First-principles data

Formula  Space group  Case  Method  Remark  Result
MgPd<sub>5</sub>Al<sub>4</sub>  P4/mmm  -3% biaxial strain parallel to (100)  r2SCAN  doubtful  energy relative to the unstrained cell 12.20 meV/atom
MoRh<sub>6</sub>Sn  P4/mmm  -2% biaxial strain parallel to (001)  SevenNet-0 (machine-learned potential)  -  energy relative to the unstrained cell 9.178 meV/atom; mean in-plane stress, positive in tension -5.170 GPa
Sc<sub>6</sub>S<sub>2</sub>OSe<sub>6</sub>  Imm2  -2.4% biaxial strain parallel to (001)  PBEsol  -  energy relative to the unstrained cell 2.792 meV/atom; mean in-plane stress, positive in tension -0.648 GPa
MgScAl<sub>6</sub>  P4/mmm  -1% biaxial strain parallel to (001)  PET-OMAD-S (machine-learned potential)  -  energy relative to the unstrained cell 1.534 meV/atom; mean in-plane stress, positive in tension -1.477 GPa
manganese disulphide  P6<sub>3</sub>mc  -2.4% biaxial strain parallel to (0001)  rev-vdW-DF2  doubtful  energy relative to the unstrained cell 4.074 meV/atom
CrMnPt<sub>6</sub>  P4/mmm  +2% biaxial strain parallel to (110)  SevenNet-0 (machine-learned potential)  -  energy relative to the unstrained cell 9.101 meV/atom; mean in-plane stress, positive in tension 4.906 GPa
GeSi<sub>5</sub>  P2/c  +2% biaxial strain parallel to (001)  MACE-MPA-0 (machine-learned potential)  -  energy relative to the unstrained cell 6.373 meV/atom; mean in-plane stress, positive in tension 2.446 GPa
Ta<sub>2</sub>MnPd<sub>9</sub>  I4/mmm  -2.4% [100] uniaxial strain  MACE-MPA-0 (machine-learned potential)  not the ground state  energy relative to the unstrained cell 8.028 meV/atom; uniaxial stress, positive in tension -7.221 GPa